## Ca2RuZn3 (R-3m), neutral H interstitial, 24-atom cell
SG4 results
density of states within about 0.4 eV of the Fermi energy: 0.496 states/eV per atom